{"formula": "α-cristobalite SiO2(101) with 2.4 OSiMe3 and 2.4 OH per nm²", "case": "C atom (in a molecule with no bond to the surface; bonded to 2 H and 2 C; one of 2 alike) of intact adsorbed BuPO3H2, coverage 0.61 per nm²", "xc": "HSE06 ΔSCF on r2SCAN+rVV10 geometries", "remark": "not checked against measurements; one of several forms of this termination", "core-level C 1s binding-energy shift (relative to C bonded to 2 H and 2 C in gaseous BuPO3H2, a mean over 2 such atoms) [eV]": -0.64}